Crystal & Symmetry & Case & Method & Remark & Magnetic moment per atom [μ_B/atom] & experiment \\
\hline
Ca$_4$NiSe$_5$ & R$\bar{3}$m, rhombohedral & - & DFT-PBEsol & - & 0.20 & - \\
Al$_2$CuInO$_5$ & P3m1, trigonal & in the Sc$_2$CuInO$_5$ lattice & hybrid DFT (HSE06) & doubtful: the k-mesh, or the interpolation on it, may be too coarse & 0.01 & - \\
EuAgTeF & P4/nmm & +3% uniaxial strain along [110] & r2SCANh & - & 1.75 & - \\
MnCu$_2$Ga & F$\bar{4}$3m, cubic & - & DFT (r2SCAN) & - & 0.93 & - \\
TiAlO3 & R-3 & +0.5% biaxial strain in the (0001) plane & mBEEF & - & 0.20 & - \\
CuCoRhF6 & P312 & spins parallel & CAM-B3LYP & - & 0.33 & - \\
Cr$_4$SnS$_8$ & F$\bar{4}$3m, cubic & up-up-down-down spin configuration & DFT-PBEsol & - & 0.00 & - \\
MgFe$_2$O$_4$ & Fd$\bar{3}$m, cubic & - & DFT (LDA) & not the ground state & 1.11 & saturation moment per atom = 0.157 μB (spinel, extrapolated to 0 K) \\
Co$_6$PtNi$_2$ & P$\bar{3}$m1, trigonal & - & HISS & doubtful: the run may have ended in a false, metastable or unconverged electronic or spin state & 1.60 & - \\
CeZnPO & R$\bar{3}$m, rhombohedral & - & hybrid DFT (HSE06) & - & 0.25 & - \\
Cs$_2$NaMnH$_6$ & P$\bar{3}$m1, trigonal & 120° spiral spin structure & WC & - & 0.00 & - \\
NpAl$_3$ & Pm$\bar{3}$m, cubic & [110] axis strained uniaxially by +4.5% & SCAN+rVV10 & not the ground state & 1.05 & - \\
SmSF & P4/nmm & at 16 GPa & HSEsol & - & 1.67 & - \\
C$_{20}$H$_{16}$Br$_4$FeS$_8$Se$_8$ & P$\bar{1}$, triclinic & -2.4% isotropic strain within the (010) plane & optB88-vdW & - & 0.08 & - \\
Rb$_2$FeF$_5$ & P4/mmm, tetragonal & - & LDA+U & - & 0.00 & - \\
MgMn$_2$Hg$_2$Te$_5$ & Cm, monoclinic & - & WC & - & 1.00 & - \\
CdMnS$_2$ & Cm, monoclinic & +0.5% isotropic strain within the (100) plane & DFT-PBEsol & - & 0.00 & - \\
LaCo & P6$_3$/mmc, hexagonal & -1% isotropic strain within the (0001) plane & DFT (r2SCAN) & doubtful & 0.28 & - \\
Co4Pt5 & I4/mmm & - & DFT (LDA) & - & 0.95 & - \\
A15 V$_3$Ga & Pm$\bar{3}$n, cubic & in the ferromagnetic phase & DFT (LDA) & doubtful & 0.00 & - \\
SrRuFeO6 & P-31c & -3% biaxial strain in the (0001) plane & mBEEF & - & 0.67 & - \\
FeCoSi & Pnma, orthorhombic & -1.2% isotropic strain within the (010) plane & HISS & - & 1.19 & - \\
KSmO2 & R-3m & +1.5% uniaxial strain along [11-20] & DFT (r2SCAN) & - & 1.25 & - \\
Mn3Sn2 & Pnma & +5.4% shear strain between [100] and [010] & DFT-PBEsol & - & 1.30 & - \\